Computed values

Mg2Zn2Se3Te (Cm) by r2SCAN+rVV10 => enthalpy of formation -1.04 eV atom⁻¹
strontium palladium phosphide (SrPdP) (P-6m2, no. 187) by HSE (remark: doubtful: it includes the strain energy of another functional's geometry) => enthalpy of formation -1.10 eV atom⁻¹
Sc-Cu-Ga compound ScCu4Ga (Cmmm, no. 65) by LDA => enthalpy of formation -0.26 eV atom⁻¹
tin lead silicide (Sn3Pb2Si3) (Amm2, no. 38) by r²SCAN => enthalpy of formation 0.24 eV atom⁻¹
ScZn5 (F-43m) by WC (remark: doubtful: it includes the strain energy of another functional's geometry) => enthalpy of formation -0.15 eV atom⁻¹
tin silicide (Sn7Si9) (R3m, no. 160) by LDA (remark: doubtful: it includes the strain energy of another functional's geometry) => enthalpy of formation 0.18 eV atom⁻¹
As1 Ba2 N1 Zn1 (P21/m, no. 11) by r2SCAN+SOC (remark: doubtful: it includes the strain energy of another functional's geometry) => enthalpy of formation -0.94 eV atom⁻¹
calcium arsenide (Ca5As8) (C2/m, no. 12) by LAK (remark: doubtful: it includes the strain energy of another functional's geometry) => enthalpy of formation -0.89 eV atom⁻¹
W-Cu-Ni compound WCu2Ni (I4/mmm, no. 139) by SCAN (remark: doubtful: it includes the strain energy of another functional's geometry) => enthalpy of formation 0.38 eV atom⁻¹
Hf-Ag-Pt-Zn compound HfAgPtZn (I-4m2, no. 119) by HSE => enthalpy of formation -0.54 eV atom⁻¹
lithium gallium germanide (LiGa2Ge) (P4/mmm, no. 123) by HSE (remark: doubtful: it includes the strain energy of another functional's geometry) => enthalpy of formation -0.09 eV atom⁻¹
Nb-Pd-Al compound NbPd2Al (P4/mmm, no. 123) by GGA-PBEsol => enthalpy of formation -0.64 eV atom⁻¹
As3 B6 P1 Sb2 (P3m1, no. 156) by GGA-PBEsol => enthalpy of formation 0.12 eV atom⁻¹
TiPd2In (Fm-3m) by GGA-PBEsol => enthalpy of formation -0.60 eV atom⁻¹
Ba2ZnCd (P4/mmm) by r²SCAN => enthalpy of formation -0.24 eV atom⁻¹
Co-Ni-Ag-Cu compound CoNiAgCu (Pmm2, no. 25) by r²SCAN => enthalpy of formation 0.27 eV atom⁻¹
Mg2 S1 Te6 Zn5 (R3m, no. 160) by vdW-DF-cx (remark: doubtful: it includes the strain energy of another functional's geometry) => enthalpy of formation -0.54 eV atom⁻¹
calcium scandium oxide (Ca2Sc2O5) (P4/mmm, no. 123) by MACE-MPA-0+D3(BJ) (machine-learned potential) => enthalpy of formation -3.32 eV atom⁻¹
Na2Li2SrP2 (R-3m) by r²SCAN => enthalpy of formation -0.83 eV atom⁻¹
Al1 As2 Ba1 O8 (P-3m1, no. 164) by HSE => enthalpy of formation -1.84 eV atom⁻¹
Ge3 Pb2 Sn7 (P3m1, no. 156) by GGA-PBEsol => enthalpy of formation 0.10 eV atom⁻¹
NbNi2Al3 (P4/mmm) by MS2 => enthalpy of formation -0.56 eV atom⁻¹
Be2 S2 Se1 Te3 Zn4 (C2, no. 5) by PET-MAD-S 1.6 (machine-learned potential) => enthalpy of formation -0.72 eV atom⁻¹
WCu (P-1) by PET-OMat-S (machine-learned potential) => enthalpy of formation 0.38 eV atom⁻¹
La-Mn-Ga compound LaMn2Ga2 (I4/mmm, no. 139) by revTPSS (remark: not the ground state; doubtful: it includes the strain energy of another functional's geometry) => enthalpy of formation -0.23 eV atom⁻¹
tin silicide (Sn2Si3) (Cm, no. 8) by TM (remark: doubtful: it includes the strain energy of another functional's geometry) => enthalpy of formation 0.12 eV atom⁻¹
tin carbide (Sn7C) (Cm, no. 8) by r²SCAN => enthalpy of formation 0.44 eV atom⁻¹
BaZr2As2 (I4/mmm) by HSE => enthalpy of formation -1.06 eV atom⁻¹
Ca2MgSnN (P4/mmm) by HSE (remark: doubtful: it includes the strain energy of another functional's geometry) => enthalpy of formation -0.69 eV atom⁻¹
Cd3MgS2Se2 (R3m) by GGA-PBEsol => enthalpy of formation -0.77 eV atom⁻¹
KSe (Immm) by r2SCAN+D3(BJ) (remark: doubtful: it includes the strain energy of another functional's geometry) => enthalpy of formation -1.09 eV atom⁻¹
rubidium zinc aluminum sulfide (RbZn2AlS4) (I-42m, no. 121) by vdW-DF-cx (remark: doubtful: it includes the strain energy of another functional's geometry) => enthalpy of formation -1.02 eV atom⁻¹